Within DFT-HSE06, Fe2BiSb3F16 (Cm) is found to have a mean distance from Bi to its 8 nearest neighbours of 2.489 Å and a mean distance from Sb to its 8 nearest neighbours of 2.482 Å.
Within DFT-HSE06, Ba5BiSbO2 (Cm) is found to have a mean distance from Bi to its 8 nearest neighbours of 3.702 Å and a mean distance from Sb to its 8 nearest neighbours of 3.658 Å.